crystal & system & functional & remark & result \\
\hline
reaction chd* → cyclo[CH2CHCHCHCHCH]* + H* on Ir(111) precovered with 1.9 (MeCp) per nm² & 1.61 nm² cell, chd: 1,3-cyclohexadiene & rev-vdW-DF2 & this method missed its lab check on clean surfaces' barriers & reaction barrier measured from the adsorbed reactant 0.64 eV \\
reaction Hf(cyclo[CCHCHCHCH])(NH)* → Hf(NH)* + cyclo[CCHCHCHCH]* on Hf/N-terminated HfN(100) & - & rev-vdW-DF2 & this method missed its lab check; a much lower path may exist; DFT didn't follow the whole path; the saddle is mainly another motion than the bond's breaking & reaction barrier measured from the adsorbed reactant 2.18 eV \\
the reaction Mo(CH2CHCH2)4* → Mo(CH2CHCH2)3* + CH2CHCH2* on Mo(110) precovered with 9.1 NH per nm² & 1.75 nm² cell & RPBE//rev-vdW-DF2 & the layer rearranges into a higher form than its reference, and a lower one may exist; the layer has a lower arrangement that the search missed; the reactant is unbound in this method, so this means little & reaction barrier measured from the adsorbed reactant 0.74 eV \\
the reaction Zr(N(CH3)2)2(Cp)* → Zr(N(CH3)2)(Cp)* + N(CH3)2* on Al-terminated D023-ZrAl3(110) & - & optB88-vdW//rev-vdW-DF2 & the same calculation in rev-vdW-DF2 missed its lab check & reaction barrier measured from the adsorbed reactant 0.80 eV \\
reaction Ru(CH3)Cp(CO)2* → Ru(CH2)Cp(CO)2* + H* on Ru(0001) precovered with 7.5 CO per nm² & slab area 1.59 × 10⁻¹⁴ cm² per cell & r²SCAN+rVV10//rev-vdW-DF2 & the same calculation in rev-vdW-DF2 missed its lab check on clean surfaces' barriers & reaction barrier measured from the adsorbed reactant 0.37 eV; E$_{TS}$ − E(gas-phase reactant) -2.60 eV; E$_{TS}$(covered) − E$_{TS}$(clean), both relative to the gas phase 0.48 eV \\
reaction Rh(EtCp)(cod)* → Rh(cyclo[CH2CH2CHCHCH2CHCHCH])(EtCp)* + H* on Rh(111) precovered with 1.3 (EtCp) per nm² & 1.57 nm² cell, cod: 1,5-cyclooctadiene & RPBE//rev-vdW-DF2 & the reactant is unbound in this method, so this means little & reaction barrier measured from the adsorbed reactant 1.21 eV \\
the reaction CH3Br* → CH3* + Br* on Sc/Si-terminated ScSi(010) (axes c < a < b) & - & RPBE//rev-vdW-DF2 & - & reaction barrier measured from the adsorbed reactant 0.03 eV; E$_{TS}$ − E(gas-phase reactant) -0.16 eV \\
MoI$_{4}$* → MoI$_{3}$* + I* over Si-terminated tetragonal MoSi$_{2}$(112) in the presence of 6.5 CH$_{3}$ per nm² & slab area 1.24 × 10⁻¹⁴ cm² per cell & rev-vdW-DF2 & this method missed its lab check on clean surfaces' barriers; the surface itself rearranges; the layer has a lower arrangement that the search missed; the barrier may be far too high, as the path may not begin at the reactant's lowest pose; the layer rearranges into a higher form than its reference, and a lower one may exist; close to its periodic image, so may depend on the cell's size; may include a further rebuilding of the surface; getting through the layer probably has a higher barrier & reaction barrier measured from the adsorbed reactant 0.84 eV \\
reaction Co(iPr-amd)2* → Co(CH3CH(CH3)NC(CH2)NCH(CH3)CH3)(iPr-amd)* + H* on Si-terminated CoSi2(111) precovered with 4.0 CH3 per nm² & 1.49 nm² cell, iPr-amd: N,N'-diisopropylacetamidinate & rev-vdW-DF2 & this method missed its lab check on clean surfaces' barriers & reaction barrier measured from the adsorbed reactant 1.37 eV; E$_{TS}$ − E(gas-phase reactant) 0.06 eV \\
reaction Al(CH3CH(CH2)CH3)Cl* → Al(CH3CH(CH2)CH3)* + Cl* on Al/Cu-terminated θ-CuAl2(101) & - & rev-vdW-DF2 & this method missed its lab check & reaction barrier measured from the adsorbed reactant 0.36 eV \\
reaction NiCp(NO)* → Ni(cyclo[CCHCHCHCH])(NO)* + H* on Ni/Si-terminated NiSi(111) precovered with 5.2 Cl per nm² & slab area 1.16 × 10⁻¹⁴ cm² per cell & rev-vdW-DF2 & this method missed its lab check on clean surfaces' barriers; the layer rearranges into a higher form than its reference, and a lower one may exist; the barrier may be too high, as the path starts above the reactants' lowest state; the search may have missed a lower arrangement of the layer & reaction barrier measured from the adsorbed reactant 2.43 eV \\
Al/Ru-terminated RuAl(110): AlH$_{2}$(N(CH$_{3}$)$_{2}$)* -> AlH$_{2}$* + N(CH$_{3}$)$_{2}$* & - & r²SCAN+rVV10//rev-vdW-DF2 & the same calculation in rev-vdW-DF2 missed its lab check; the slab's lower magnetic state isn't used & reaction barrier measured from the adsorbed reactant 1.11 eV; E$_{TS}$ − E(gas-phase reactant) -3.21 eV \\